First-principles data

1. wurtzite mercury(II) sulfide: TM (remark: doubtful: it includes the strain energy of another functional's geometry) relative energy vs. the sphalerite-type polymorph -0.20 meV atom⁻¹
2. Cd5ZnS4Se2 (Cm, #8): PET-OMat-S (machine-learned potential) G_Hill 17.88 GPa, Young's modulus (Voigt–Reuss–Hill average) 48.08 GPa, ν_H 0.344, aggregate compressional wave velocity V_P 3.956 km s⁻¹, aggregate shear-wave velocity V_S 1.927 km s⁻¹, θ_D from the mean sound velocity 216.9 K
3. Cs2KCuF6 (Fm-3m): HSEsol lowest ω_opt(Γ) (< 0 if imaginary) 66.52 cm⁻¹
4. CuHg2AlTe4 (I-4, #82): DFT (PBEsol) elastic stiffness constant C44 26.12 GPa, ν_H 0.329, aggregate compressional wave velocity V_P 3.288 km s⁻¹, aggregate shear-wave velocity V_S 1.660 km s⁻¹, θ_D from the mean sound velocity 177.6 K
5. K2TaNbO6 (Imm2, #44), under biaxial strain of -2% in the (010) plane: DFT (PBEsol) (remark: doubtful: the cell's symmetry or starting geometry may have kept it from a lower structure) strain-induced change in total energy 11.94 meV atom⁻¹, direction-averaged in-plane stress σ_ip (positive for tension) -8.730 GPa
6. Sc2Ge (P4/nmm): DFT (PBEsol) bulk modulus K 83 GPa
7. HgZn3S2Se2 (Amm2): DFT (PBEsol) (remark: without LO-TO splitting) highest phonon wavenumber at q = 0 (without LO–TO splitting) 296 cm⁻¹
8. ScGaSb2Te6 (R3m): optB86b-vdW (remark: doubtful) electronic density of states near the Fermi level (within about 0.2 eV) 0.313 states/eV per atom
9. Pt3O8 (R-3, #148): r2SCAN-L electronic density of states near the Fermi level (within about 0.4 eV) 0.659 states/eV per atom
10. MgIrAgAl (F-43m): rev-vdW-DF2 V/N 15 Å³ per atom
11. MgHgSe2 (Pmn21, #31): hybrid DFT (HSE06) V/N 28 Å³ per atom
12. TaZnGe2 (P4/mmm, #123): PET-OMAD-S (machine-learned potential) formation enthalpy 0.1 eV per atom
13. CaPdAlSi2 (I-4m2, #119), under biaxial strain of +1.2% in the (100) plane: optB88-vdW V/N 18 Å³ per atom
14. LaNi2Ga2 (I4/mmm, #139), constrained to the LaAg2Ga2 lattice: hybrid DFT (HSE06) lowest ω_opt(Γ) (< 0 if imaginary) -30.10 cm⁻¹
15. InAl3AsSb3 (P3m1, #156): DFT (PBEsol) lowest ω_opt(Γ) (< 0 if imaginary) 30.75 cm⁻¹
16. BaCu2As2 (P4/mmm, #123), constrained to the BaPd2As2 lattice: DFT (r2SCAN) (remark: without LO-TO splitting) highest phonon wavenumber at q = 0 (without LO–TO splitting) 175 cm⁻¹
17. Cd3ZnTe3S (Pmm2, #25), -1% uniaxial deformation along [001]: DD-RSH-CAM+SOC calculated band-gap energy 1.4 eV
18. La4IrZn3 (P4/mmm, #123): DFT (r2SCAN) electronic density of states near the Fermi level (within about 0.2 eV) 0.721 states/eV per atom
19. MgCdSSe (P4/mmm, #123): DFT (PBEsol) elastic stiffness constant C33 132.4 GPa, elastic stiffness constant C44 36.33 GPa, ν_H 0.276, aggregate compressional wave velocity V_P 5.022 km s⁻¹, aggregate shear-wave velocity V_S 2.795 km s⁻¹, θ_D from the mean sound velocity 340.8 K
20. ZnCdTe2 (Pmc21, #26): DFT (r2SCAN) highest Γ-point phonon frequency of the simulation cell 176.2 cm⁻¹
21. ZrGe2O6 (P-31m, #162): r2SCAN+D3(BJ)-ATM (remark: without LO-TO splitting) highest phonon wavenumber at q = 0 (without LO–TO splitting) 774 cm⁻¹
22. CrCoNi3 (Cm, #8): mBEEF electronic density of states near the Fermi level (within about 0.4 eV) 0.990 states/eV per atom, spin polarization around the Fermi energy -9.21 %, largest single-site spin moment (m_max) 2.430 μB
23. InHf2Ti (P4/mmm, #123): r2SCAN+SOC V/N 21 Å³ per atom
24. Pb2SnS2Te (P-3m1, #164): DFT (PBEsol) G_Hill 30.91 GPa, Young's modulus (Voigt–Reuss–Hill average) 77.93 GPa, elastic stiffness constant C11 93.82 GPa, elastic stiffness constant C12 28.35 GPa, elastic stiffness constant C13 42.02 GPa, elastic stiffness constant C33 76.37 GPa